Calculated properties

| compound | space group | system | experimental value | functional | remark | result |
|---|---|---|---|---|---|---|
| Ni4Ag3In3 | P2/m | +1.5% biaxial strain in the (100) plane | - | PBE | - | longest Ni bond length in the first coordination shell 2.994 angstrom; lattice strain Δd/d0 of the (100) planes -1.018 % |
| SnSi₁₁ | P4̄m2, No. 115 | - | - | GFN1-xTB (tight binding) | - | bulk modulus B 82 GPa |
| TaVO₅ | P2/m, No. 10 | under 20 GPa pressure | - | BLYP | doubtful | effective mass of electrons 0.61 m₀ |
| ordered NaAuTe₀.₅Se₀.₅ | P4mm, No. 99 | under 0.5 GPa pressure | - | PBEsol0 | doubtful: the k-mesh, or the interpolation on it, may be too coarse | computed band gap 0.68 eV |
| NaCuAs | P63/mmc | - | - | LDA | - | V/N 19.1 Å³/atom |
| Ta₃Co₈Al | R3m, No. 160 | under 15 GPa pressure | - | PBE | - | V/N 11.8 Å³/atom |
| Mg2Zn3O5 | R3m | at 8 GPa | - | PBE | - | volumetric strain -5.563 % |
| CuCr₂S₄ | P2/m, No. 10 | - | - | revPBE | doubtful: it includes the strain energy of another functional's geometry | total energy with respect to the Fd3̄m structure 108.8 meV per atom |
| ordered CuGa₀.₅Al₀.₅O₂ | P3̄m1, No. 164 | - | - | MACE-MPA-0+D3(BJ) (machine-learned potential) | - | bulk modulus B 163 GPa |
| ordered Sn₀.₂Si₀.₈ | R3̄m, No. 166 | - | - | PET-OMAD-S (machine-learned potential) | - | V/N 22.6 Å³/atom |
| KH3F4 | R-3c | +3% uniaxial strain along [1-100] | - | PBE | - | average transverse strain -1.627 % |
| 2H-ZnSe | - | - | band gap = 2.8 eV (wurtzite, 0 K, direct) | HSE06@PBE | - | computed minimum direct energy gap 2.404 eV |